First-principles data

[HSE06] CaZn2Sb2 in Amm2, #38, Sn-on-Sb substitution (SnSb) (8-fold site), 1 out of 12: D(E) averaged from about 0.4 eV below to about 0.4 eV above EF = 0.172 states/eV per atom
[GGA-PBEsol] YSc2Al3N6 in P-3m1, C substituting for N (next to 6 Al), 1 in 24: substitution energy E_sub = 3.81 eV
[BEEF-vdW] LaMnIn5 in P4/mmm, #123, Hg-on-In substitution (HgIn) (12-fold site), 1 out of 20: D(E) averaged from about 0.4 eV below to about 0.4 eV above EF = 0.608 states/eV per atom, spin polarization P close to the Fermi level = -29.69 %, total spin magnetic moment of the cell = 10.83 μ_B, highest spin moment of any atom = 3.018 μ_B
[GGA-PBEsol] zinc metagermanate ilmenite: mean atomic volume = 9.9 Å³ per atom
[r²SCAN] CuNi3Al6 in Amm2, #38: average distance from Cu to its 8 nearest neighbors = 2.524 Å
[r2SCAN+SOC] RhPd8 in I4/mmm, #139, neutral H interstitial defect (H_i), 27-atom host supercell, Rh-rich regime (remark: doubtful: it includes the strain energy of another functional's geometry): defect formation enthalpy ΔHf = -0.03 eV
[rSCAN] In3Al2Sb5 in Cm, #8: theoretical maximum gap around the Fermi energy = 0.710 eV, theoretical energy gap between occupied and unoccupied states = 0.710 eV
[GGA-PBEsol] FePtPdCu in I-4m2, Ag substituting for Pd, 1 in 8: D(E) averaged from about 0.4 eV below to about 0.4 eV above EF = 0.583 states/eV per atom, spin polarization P close to the Fermi level = -47.60 %, total spin magnetic moment of the cell = 30.28 μ_B, highest spin moment of any atom = 3.180 μ_B
[GGA-PBEsol] WCr2PtN in P4/mmm, neutral W vacancy, 40-atom cell, from the pure elements: defect formation enthalpy ΔHf = 0.98 eV
[optB86b-vdW] HfTiAg2 in P4mm, (110) surface, 9.4 Å film (remark: doubtful: it includes the strain energy of another functional's geometry): surface energy = 1.84 J/m2
[HSE06] Sr2TiAlO6 in Fm-3m, neutral O vacancy, 40-atom cell: D(E) averaged from about 0.4 eV below to about 0.4 eV above EF = 0.235 states/eV per atom
[SOGGA11] Sr3Pt8Zn in Cm, neutral Pt vacancy (site 2 of 4), 36-atom cell: D(E) averaged from about 0.4 eV below to about 0.4 eV above EF = 0.511 states/eV per atom